Simulation summary

* HfTaC2 (space group R-3m, rhombohedral), (10-14) slab: r2SCAN energy of oxygen adsorption with the regularized-restored SCAN (r²SCAN) functional 0.097 eV